First-principles data

| crystal | system | method | remark | result |
|---|---|---|---|---|
| *Mo(NH)F5 → *MoF5 + *NH on β-Mo2N(001) (Mo/N-terminated) | - | harmonic transition-state theory on rev-vdW-DF2 | this method missed its lab check on barriers | log10 of the forward rate constant in s⁻¹ (200 °C) 9.9; log10 of the forward rate constant in s⁻¹ (300 °C) 10.2; log10 of the forward rate constant in s⁻¹ (400 °C) 10.5; log10 of the backward rate constant in s⁻¹ (300 °C, per site at unit coverages) -6.3 |
| gaseous Ti(C5Me5)(OMe)⁻ | anion of: methoxo(pentamethylcyclopentadienyl)titanium | ωB97M-V//ωB97X-D3(BJ) | a ground state's spin is unsure; more diffuse functions might bind the anion more | ground-state spin multiplicity 2 |
| Si(111), with one F on each top Si atom | etch step (*Si)SiF3 + H2O(g) → *SiH + SiF3(OH)(g) (H2O breaking the last Si-Si back bond; once the site has reacted with 2 F2), 1.15 nm² cell | HSE06-D3(BJ)//r²SCAN+rVV10 | r2SCAN+rVV10 missed its lab check on barriers; an adsorbed atom starts beneath the surface; other bonds change too | activation barrier (from the adsorbed state) 0.50 eV; transition-state energy (relative to the separated reactants) 0.19 eV; overall barrier (largest rise from any state to a later one, desorption included) 0.50 eV |
| reaction cyclo[CH2CH2CH2CHCHCH]* → chd* + H* on Si-terminated tetragonal WSi2(112) | chd: 1,3-cyclohexadiene | RPBE//rev-vdW-DF2 | the barrier may be too low, as DFT didn't follow the whole path | activation barrier from the adsorbed reactant 0.89 eV |